DFT results

C8H7N3S2 (P212121) was studied in r²SCAN+rVV10, where its shortest H–N distance equals 1.01 angstrom, its shortest C–H distance equals 1.08 angstrom, its shortest C–N distance equals 1.35 angstrom, its shortest C–C bond length equals 1.37 angstrom and its shortest C–S distance equals 1.67 angstrom.

Within r²SCAN+rVV10, CrGeSe3 (R-3, No. 148) is found to have an average partial charge on chromium by Bader partitioning of 1.25 e, an average partial charge on germanium by Bader partitioning of 0.74 e and an average partial charge on selenium by Bader partitioning of -0.66 e.

ZnSc4Se2S (P2/m, No. 10) was studied in DFT-r2SCAN, where its imaginary part of the interband dielectric function at 3 eV equals 5.8 and its imaginary part of the interband dielectric function at 5 eV equals 6.4.

Ta3WB4 (Amm2) was studied in DFT-r2SCAN, where its unscreened intraband plasma energy equals 5.46 eV, its lowest bare plasma energy over all polarisations equals 4.80 eV, its −ε1/ε2 at 633 nm equals 0.06, its solar absorptivity of the opaque material equals 41 %, its T_vis of a 10 nm film equals 23 % and its mean imaginary part of the interband dielectric function from 800 to 2500 nm equals 31.